Mg₅PdAg₄ in P4/mmm, no. 123, (101) facet, 12.7 Å thick | r2SCAN+SOC (remark: doubtful: it includes the strain energy of another functional's geometry) | surface energy per unit area 1.2 J m-2